Computed values

| Compound | Symmetry | Method | Result |
|---|---|---|---|
| Co5 Ga9 Ru6 | R-3m | PBE | formation energy -0.22 eV/atom |
| Cl1 I2 Rh1 | C2/m | HSE06 | theoretical band gap 1.82 eV |